formula, space group, case, method, remark, result, experiment
Mn1 O4 Pd1, P21/c, -, r²SCAN+U, -, D_calc 6.33 g/cc; decomposition energy (negative if stable) 22 meV per atom, -
Ge1 In2 Te1, I-42d, (211)-oriented surface, r²SCAN+rVV10, -, surface energy γ 0.6 J/m^2, -
Al4 O8 Si1, C2/m, (20-1)-oriented surface, r²SCAN, -, surface energy γ 1.2 J/m^2, -
Pb4 Pd15 Sc1, P4/mmm, -, r²SCAN, -, E_form -0.4 eV atom⁻¹, -
Ag2CdSiO4, I-4, -, HSE06, -, total magnetic moment per atom 0.0 μB/atom, -
Ga1 O1 Zr3, Cmcm, -, the RPA on the bulk modulus (on r²SCAN's orbitals), -, B_RPA 155.1 GPa, -
GaVO4, Cmcm, no spin, r²SCAN, -, E_form -2.3 eV atom⁻¹, -
B2 O4 V1, C2/c, -, r²SCAN+U, -, modulus of rigidity 131.7 GPa; Young modulus 325 GPa, -
Al6 Ge5, R-3c, -, HSE06, -, theoretical minimum direct energy gap 1.12 eV, -
Ag3 As1 O4, P-3m1, permittivity: HSE06, "an optimally tuned hybrid (PBE-based, from HSE06's permittivity)", -, tuned short-range Fock exchange fraction α 36.6 %; ⟨r²⟩ − ⟨r⟩² of the Wannier function used for tuning 1.15 Å², -
La4Cu2O, I4/mmm, -, r²SCAN, -, D_calc 6.49 g/cc; decomposition energy (negative if stable) 45 meV per atom; atomization energy per atom 4.69 eV atom⁻¹; DOS at EF 0.88 per eV per atom, -
Ba1 Ni1 O5 Sm2, Immm, -, r²SCAN+U, 4f levels left out, theoretical minimum direct energy gap 2.82 eV, -
Pb2 Sn1 Sr1 Te4, R-3m, -, HSEsol, -, theoretical minimum direct energy gap 1.08 eV; D_calc 6.98 g/cc; decomposition energy (negative if stable) 22 meV per atom, -
Fe1 Nb1, R-3m, -, r²SCAN, -, modulus of rigidity 84 GPa; Young modulus 219 GPa, -
19H-SiC, P3m1, -, r²SCAN, -, modulus of rigidity 202 GPa; Young modulus 469 GPa, "SiC (hexagonal, P63mc): Young's modulus = 400 GPa; SiC (phase not stated): shear modulus = 170 GPa (polycrystal, 298 K)"
As1 Mg2 N3, Cmc21, -, AFQMC on cohesion (with the RPA's size correction), -, E_coh (AFQMC) 4.14 eV atom⁻¹; fraction of the cohesive energy due to electron correlation 50 %, -